Simulation summary

Within hybrid DFT (HSE06), monoclinic NaNiF$_4$ [#14] is found to have a calculated band gap E$_g$ of 2.99 eV.

Within DFT (PBE), La2HfO4Te [P4/mmm] is found to have a calculated band gap E$_g$ of 1.47 eV.